{"compound": "TlScSe2", "space_group": "R-3m", "system": "temperature: 900, bands: hse06, carriers: electrons, doping: 19", "method": "r2SCAN's bands fitted to HSE06's (with spin-orbit coupling)", "E_g of the adopted band structure in HSE06 with spin-orbit interaction [eV]": 0.92}